First-principles data

Compound	Symmetry	System	Functional	Remark	Defect formation energy [eV]
trigonal AuCu₅Sn₃Bi₃	P3m1	neutral Va_{Sn} (site 2 of 3), vs. pure elements, 36 atoms/cell	r2SCAN	-	1.23
hexagonal beryllium oxide	P6₃/m	neutral Heᵢ, supercell size: 36 atoms, chemical potential limit: Be-rich	PBEsol+D3(BJ)	doubtful: it includes the strain energy of another functional's geometry	0.30
cubic BaSrPdAg	F4̄3m	neutral Va_{Ba}, vs. pure elements, 32 atoms/cell	rev-vdW-DF2	-	1.94
rhombohedral K₃InCl₆	R3̄	neutral Va_{K} (site 2 of 2), vs. pure elements, 30 atoms/cell	MACE-MPA-0 (machine-learned potential)	-	3.87
triclinic Sb₂SeTe₂	P1̄	neutral Va_{Te} (site 1 of 3), vs. pure elements, 30 atoms/cell	BLYP+D3(BJ)	doubtful: it includes the strain energy of another functional's geometry	1.66
tetragonal Zr₄AuGa	P4/mcc	neutral Va_{Ga}, vs. pure elements, 24 atoms/cell	PET-OMat-S (machine-learned potential)	-	2.46
YPt4GaAl2	R-3m	neutral Al-on-Ga antisite, 32-atom cell, from the pure elements	r2SCAN	-	-1.03
trigonal Pd₂Te₃	P3̄m1	neutral Teᵢ, supercell size: 30 atoms, chemical potential limit: Te-rich	PBEsol	-	1.69
double perovskite Ca₂OsInO₆	-	neutral Va_{O} (next to 1 Ca, 1 In and 1 Os), vs. pure elements, 40 atoms/cell	HSE06	not the ground state; doubtful: it includes the strain energy of another functional's geometry	4.49
MgAs2O6	P-31m	neutral As vacancy, 27-atom cell, from the pure elements	GAM	doubtful: it includes the strain energy of another functional's geometry	10.62
cubic Ta₃Mo₅	Im3̄m	neutral Va_{Ta}, supercell size: 32 atoms, chemical potential limit: Ta-rich	HSE06	doubtful: it includes the strain energy of another functional's geometry	5.58
monoclinic Y₃Ag₂Si₄	C2/m	neutral Va_{Y} (site 1 of 2), vs. pure elements, 27 atoms/cell	r2SCAN+SOC	doubtful: it includes the strain energy of another functional's geometry	3.85
triclinic Ba₂Sn₂Sb₃	P1̄	neutral Va_{Sb} (site 2 of 3), vs. pure elements, 28 atoms/cell	PBEsol	-	0.54
Zn4SSe3	P3m1	neutral Zn-on-S antisite, 32-atom cell, from the pure elements	HSE06	doubtful: it includes the strain energy of another functional's geometry	5.20
rhombohedral LaGe₃	R3̄m	neutral Va_{La} (site 2 of 2), supercell size: 48 atoms, chemical potential limit: Ge-rich	PET-MAD-S 1.6 (machine-learned potential)	-	1.30
orthorhombic ordered InP₀.₅As₀.₅	Pca2₁	neutral Va_{P}, vs. pure elements, 32 atoms/cell	LDA	doubtful: it includes the strain energy of another functional's geometry	1.76
Sc12TiIn3	P4/mmm	neutral Sc-on-In antisite (site 2 of 2), 32-atom cell, from the pure elements	HSE06	doubtful: it includes the strain energy of another functional's geometry	1.76
monoclinic Zr₂TiS₄Se₂	Cm	neutral Va_{S} (site 4 of 4), vs. pure elements, 36 atoms/cell	r2SCAN	doubtful: it includes the strain energy of another functional's geometry	3.07
tetragonal Mo₆CoPt	P4/mmm	neutral Va_{Co}, vs. pure elements, 32 atoms/cell	HSE06	doubtful: it includes the strain energy of another functional's geometry	-1.89
rhombohedral HgRhF₆	R3̄	neutral Hgᵢ, vs. pure elements, 32 atoms/cell	r2SCAN	doubtful	-1.01
orthorhombic CoCrP₂	Pmc2₁	neutral Co_{P} (next to 2 Co, 4 Cr and 2 P), vs. pure elements, 32 atoms/cell	r2SCAN	doubtful	2.83
triclinic In₃Al₃P₂Sb₄	P1	neutral Va_{P} (next to 2 Al and 2 In), vs. pure elements, 24 atoms/cell	HSE06	doubtful: it includes the strain energy of another functional's geometry	3.09
monoclinic SrLa₂P	Cm	neutral Va_{P}, vs. pure elements, 36 atoms/cell	PET-OMat-S (machine-learned potential)	-	3.79
rhombohedral CsGdS₂	R3̄m	neutral Va_{Gd}, vs. pure elements, 28 atoms/cell	PET-OMat-S (machine-learned potential)	-	9.25